Crystal & Space group & System & Functional & Remark & Minimum eigenvalue of ΔPij = Pij(saddle) − ⟨Pij(ground state)⟩, averaged over orientations, P being the elastic dipole tensor (positive for expansion) [eV] & Second-largest eigenvalue of the migration dipole tensor P_sad − ⟨Pgs⟩, ground state averaged over its orientations, positive sign for dilation [eV] & max. principal value of the migration dipole tensor, transition state minus orientational average of the ground state (> 0 for expansion) [eV] \\
\hline
cubic CaF2 (calcium fluoride) & Fm-3m & vacancy-assisted diffusion of substitutional Al on Ca sites, path: the lowest for long-range travel, charge -1 & DFT-PBEsol & a rival form or path lies close; not checked against measurements & -5.2 & 3.6 & 12.8 \\
θ-aluminum oxide & - & Fe hopping between interstitial positions, path: the lowest for long-range travel along one line, charge +3 & DFT-PBEsol & a rival form or path lies close; the supercell may bias an open shell's anisotropy; not checked against measurements & -6.7 & -1.5 & 3.5 \\